Computed values

- gas-phase reaction InCl2(NiPr2) → InCl2 + NiPr2: r2SCAN-D4//PBE0-D3(BJ) (remark: not checked against measurements) bond dissociation enthalpy (BDE) at 298 K 207.0 kJ/mol
- gas-phase reaction CuCl(NMe3) → CuCl + NMe3: PBE0-D3(BJ) (remark: this method missed its lab check) bond dissociation enthalpy (BDE) at 298 K 175.7 kJ/mol, entropy of reaction, ΔS_rxn (T = 298 K, P = 1 bar) 153 J/(mol K)
- the gas-phase reaction HfI2 → HfI + I: PBE0-D3(BJ) (remark: not checked against measurements; spin-orbit coupling is treated only roughly) bond dissociation enthalpy (BDE) at 298 K 378.4 kJ/mol, entropy of reaction, ΔS_rxn (T = 298 K, P = 1 bar) 130 J/(mol K)
- the gas-phase reaction SeHCl → SeH + Cl: r2SCAN-D4//PBE0-D3(BJ) bond dissociation enthalpy (BDE) at 298 K 250.0 kJ/mol
- gas-phase reaction IrCp(CO)(SMe2) → IrCp(SMe2) + CO: CCSD(T)//PBE0-D3(BJ) (remark: not checked against measurements; a ground state's spin is unsure) bond dissociation enthalpy (BDE) at 298 K 275.9 kJ/mol
- gas-phase reaction InF3(NCMe) → InF3 + MeCN, NCMe: acetonitrile: ωB97M-V//PBE0-D3(BJ) (remark: this method missed its lab check) bond dissociation enthalpy (BDE) at 298 K 105.8 kJ/mol, Gibbs free energy of reaction at 298 K and 1 bar 69 kJ/mol, Gibbs free energy of reaction at 500 K and 1 bar 41 kJ/mol, Gibbs free energy of reaction at 700 K and 1 bar 13 kJ/mol
- gas-phase reaction Cr(CO)5(PH3) → Cr(CO)4(PH3) + CO: ωB97M(2)//PBE0-D3(BJ) (remark: this method missed its lab check) bond dissociation enthalpy (BDE) at 298 K 189.7 kJ/mol
- the gas-phase reaction Co(MeCp)2 → Co(MeCp) + MeCp: ωB97M(2)//PBE0-D3(BJ) (remark: not checked against measurements; far from the other functionals; a ground state's spin is unsure) bond dissociation enthalpy (BDE) at 298 K 466.1 kJ/mol
- gas-phase reaction Hf(NMe2)4(SMe2) → Hf(NMe2)4 + Me2S: PBE0-D3(BJ) (remark: not checked against measurements) bond dissociation enthalpy (BDE) at 298 K 39.4 kJ/mol, entropy of reaction, ΔS_rxn (T = 298 K, P = 1 bar) 185 J/(mol K)
- gas-phase reaction LaCp2(OiPr) → LaCp2 + OiPr: CCSD(T)//PBE0-D3(BJ) (remark: not checked against measurements; a large T1 diagnostic) bond dissociation enthalpy (BDE) at 298 K 486.1 kJ/mol
- gas-phase reaction In(NMe2)2(OH) → In(NMe2)(OH) + NMe2: ωB97M-V//PBE0-D3(BJ) (remark: not checked against measurements) bond dissociation enthalpy (BDE) at 298 K 227.6 kJ/mol, Gibbs free energy of reaction at 298 K and 1 bar 174 kJ/mol, Gibbs free energy of reaction at 500 K and 1 bar 135 kJ/mol, Gibbs free energy of reaction at 700 K and 1 bar 97 kJ/mol
- gas-phase reaction Sn(OAc)2 → Sn(OAc) + OAc: r2SCAN-D4//PBE0-D3(BJ) (remark: not checked against measurements) bond dissociation enthalpy (BDE) at 298 K 378.3 kJ/mol
- gas-phase reaction Ge(vinyl)Cl3 → GeCl3 + vinyl: PBE0-D3(BJ) (remark: not checked against measurements) bond dissociation enthalpy (BDE) at 298 K 341.5 kJ/mol, entropy of reaction, ΔS_rxn (T = 298 K, P = 1 bar) 178 J/(mol K)
- gas-phase reaction Rh(EtCp)(CO)2 → Rh(EtCp)(CO) + CO: r2SCAN-D4//PBE0-D3(BJ) (remark: not checked against measurements; the program warned about an electronic state; a ground state's spin is unsure) bond dissociation enthalpy (BDE) at 298 K 248.9 kJ/mol
- gas-phase reaction Zr(NMe2)3(OEt) → Zr(NMe2)2(OEt) + NMe2: r2SCAN-D4//PBE0-D3(BJ) (remark: not checked against measurements) bond dissociation enthalpy (BDE) at 298 K 339.2 kJ/mol
- the gas-phase reaction RhH(PF3)4 → RhH(PF3)3 + PF3: PBE0-D3(BJ) (remark: not checked against measurements) bond dissociation enthalpy (BDE) at 298 K 134.6 kJ/mol, entropy of reaction, ΔS_rxn (T = 298 K, P = 1 bar) 205 J/(mol K)
- the gas-phase reaction SiH3(NsBu2) → SiH2(NsBu2) + H: ωB97M-V//PBE0-D3(BJ) bond dissociation enthalpy (BDE) at 298 K 374.4 kJ/mol, Gibbs free energy of reaction at 298 K and 1 bar 340 kJ/mol, Gibbs free energy of reaction at 500 K and 1 bar 316 kJ/mol, Gibbs free energy of reaction at 700 K and 1 bar 290 kJ/mol
- gas-phase reaction Zr(NiPr2)(OMe)3 → Zr(OMe)3 + NiPr2: ωB97M-V//PBE0-D3(BJ) (remark: not checked against measurements) bond dissociation enthalpy (BDE) at 298 K 354.8 kJ/mol, Gibbs free energy of reaction at 298 K and 1 bar 297 kJ/mol, Gibbs free energy of reaction at 500 K and 1 bar 255 kJ/mol, Gibbs free energy of reaction at 700 K and 1 bar 212 kJ/mol
- the gas-phase reaction RhCp(CO)(thf) → RhCp(CO) + THF, thf: tetrahydrofuran: ωB97M-V//PBE0-D3(BJ) (remark: not checked against measurements; a ground state's spin is unsure) bond dissociation enthalpy (BDE) at 298 K 92.9 kJ/mol, Gibbs free energy of reaction at 298 K and 1 bar 43 kJ/mol, Gibbs free energy of reaction at 500 K and 1 bar 7 kJ/mol, Gibbs free energy of reaction at 700 K and 1 bar -29 kJ/mol
- gas-phase reaction AlMe2(Me-amd) → AlMe2 + Me-amd, Me-amd: N,N'-dimethylacetamidinato: CCSD(T)//PBE0-D3(BJ) (remark: not checked against measurements; the program warned about an electronic state) bond dissociation enthalpy (BDE) at 298 K 519.4 kJ/mol
- gas-phase reaction WF5(NEt2) → WF5 + NEt2: r2SCAN-D4//PBE0-D3(BJ) (remark: not checked against measurements) bond dissociation enthalpy (BDE) at 298 K 314.4 kJ/mol
- gas-phase reaction TiH(NMe2)3 → TiH(NMe2)2 + NMe2: PBE0-D3(BJ) (remark: not checked against measurements) bond dissociation enthalpy (BDE) at 298 K 326.4 kJ/mol, entropy of reaction, ΔS_rxn (T = 298 K, P = 1 bar) 202 J/(mol K)
- the gas-phase reaction Ti(MeCp)Et3 → Ti(MeCp)Et2 + Et: PBE0-D3(BJ) bond dissociation enthalpy (BDE) at 298 K 202.3 kJ/mol, entropy of reaction, ΔS_rxn (T = 298 K, P = 1 bar) 180 J/(mol K)
- gas-phase reaction Zr(NMe2)3(acac) → Zr(NMe2)3 + acac, acac: acetylacetonato: PBE0-D3(BJ) (remark: not checked against measurements) bond dissociation enthalpy (BDE) at 298 K 489.3 kJ/mol, entropy of reaction, ΔS_rxn (T = 298 K, P = 1 bar) 219 J/(mol K)